First-principles data

- pristine (100) surface of TiN, Mo(CO)6 adsorbed on a full inhibitor layer of aniline (bound by aniline → C6H6N* + ½ H2; 4.5 per nm²), 1.78 nm² surface unit cell: r2SCAN+rVV10 shortest distance from the molecule's C to an inhibitor's H 2.57 Å, height of the precursor's Mo above the undisturbed layer's top heavy atom 3.9 Å, net Bader charge of the adsorbed molecule -0.02 e
- bare Ru(0001) surface, bis(ethylcyclopentadienyl)ruthenium adsorbed on a full inhibitor layer of CF3C2H4SH (bound by CF3C2H4SH → C3H4SF3* + ½ H2; 5.7 per nm²), less one molecule per cell,, 1.57 nm² surface unit cell: r2SCAN+rVV10 (remark: the reference layer relaxed to a lower form) shortest distance from the molecule's C to an inhibitor's H 2.45 Å, height of the precursor's Ru above the undisturbed layer's top heavy atom 2.3 Å, net Bader charge of the adsorbed molecule 0.07 e